ZnCd4Se5 [R3m]
functional: DFT (r2SCAN)
hole effective mass (harmonic mean over directions): 0.253 m₀

CsNO2 [Amm2, #38]
functional: DFT (PBEsol)
min. optical phonon freq. at Γ (imag. as negative): 64.65 cm⁻¹